{"formula": "wurtzite gallium nitride", "case": "Mn substituting for Ga (Mn_Ga), charge +2, spin 1, about C3v symmetry, nucleus: Ga with 4 N at 1.94 to 1.95 Å, 5.51 Å from the atom with the most spin, mean of 3 alike", "xc": "PBEsol on HSE06 geometries", "remark": "the isotropic part lacks core polarization", "A_iso(⁶⁹Ga) [MHz]": 0.67, "axial hyperfine coupling constant b of ⁶⁹Ga (with A∥ = a + 2b) [MHz]": 0.10}